Simulation summary

Task: estimate the PBEsol on rescaled r2SCAN geometries result for an extra Cl atom in amorphous Ta4N5 (in one cell, at the most stable site, with nearby atoms Ta 2.40, Ta 2.50, N 2.52, Ta 2.52, N 2.69, N 2.72, Ta 2.82, Ta 2.95 Å away, without zero-point energy) (remark: not checked against measurements; a most stable site has a host atom moved to another place, and a lower one may have been missed; a learned potential made the glass).
Answer: solution energy per atom at the energetically most favourable site, relative to Cl2(g) -0.65 eV

Q: What does r2SCAN+SOC + Boltzmann transport with a constant mean free path give for orthorhombic LaNiGa2 (Cmmm) (r²SCAN meta-GGA geometry, axes labelled b, c, a from longest to shortest) (remark: the same calculation in r2SCAN missed its lab check; so anisotropic that a polycrystal's value can lie far from the mean)?
A: The ordinary R_H (B ∥ a, B → 0, 295 K) is -0.606 ×10⁻¹⁰ m³/C, the initial slope dρ_H/dB of the ordinary Hall resistivity for B ∥ b at 295 K (negative if electron-like) is -0.054 ×10⁻¹⁰ m³/C, the low-field ordinary Hall coefficient R_H at 295 K for B ∥ c is 3.29 ×10⁻¹⁰ m³/C and the direction-averaged ordinary low-field Hall coefficient R_H at 295 K (negative for electrons) is 0.875 ×10⁻¹⁰ m³/C.